| compound | space group | system | functional | remark | highest optical phonon frequency at Γ [cm-1] |
|---|---|---|---|---|---|
| C20H10Br8O4 | No. 2 | - | rVV10 | without LO-TO splitting | 3124 |
| beta-UCdO4 | - | +0.8% uniaxial strain along [001] | r2SCAN meta-GGA | without LO-TO splitting | 721 |
| AgAuO2 | Cmcm | - | MACE-MPA-0 (machine-learned potential) | without LO-TO splitting | 514 |
| C2N4O4S3 | No. 15 | at 4.5 GPa | rVV10 | without LO-TO splitting | 1470 |
| Rh3Ni3Ru2Al8 | No. 123 | - | DFT (PBEsol) | without LO-TO splitting | 400 |
| GaNbF8 | No. 65 | - | PET-MAD-S 1.6+D3(BJ) (machine-learned potential) | without LO-TO splitting | 747 |
| Mo4Mn5CrCo2 | No. 12 | - | SevenNet-l3i5 (machine-learned potential) | without LO-TO splitting | 322 |
| PtPdNi3 | No. 44 | - | MACE-MPA-0 (machine-learned potential) | without LO-TO splitting | 224 |
| ZrPd3Te2Se6 | P1 | - | PET-OMAD-S (machine-learned potential) | without LO-TO splitting | 266 |
| Pd7Cu2 | No. 12 | - | MACE-MPA-0 (machine-learned potential) | without LO-TO splitting | 198 |
| NiGe2 | C2/m | - | DFT (PBEsol) | without LO-TO splitting | 277 |
| Sc6PtTe2 | No. 189 | - | PET-OMAD-S (machine-learned potential) | without LO-TO splitting | 260 |